When In substituting for W in 3R-WS2 [R3m] (1 in 16) is calculated with DFT (PBE) (remark: doubtful: the moment doesn't fit the electron count, so bands are partly filled on this k-mesh), the computed largest spacing between adjacent energy levels near the Fermi level is 0.654 eV and the computed energy of the lowest unoccupied state relative to the highest occupied state is 0.000 eV. As measured, undoped WS2 (3R, R3m) has an optical gap of 2.07 eV.